Formula; Symmetry; System; Functional; Frequency of the highest magnons at 300 K [THz]; Width of the highest magnons' line at 300 K [THz]; Néel temperature that the spin dynamics takes [K]
NdCu3Fe4O12; Im-3; couplings: orders-hse06, transition: Néel, kelvin: 300; UppASD on a fit to orders in HSE06; 14.4; 1.3; 642